Simulation summary

crystal; space group; case; functional; reaction energy for release of solid selenium [eV per Se atom]; mass of selenium liberated in step 1 relative to initial sample mass [%]
TlYSe2; R-3m; -; DFT-r2SCAN; 1.94; 8.8
BiIrSe; P213; species: Se; r²SCAN+rVV10; 0.91; 16.4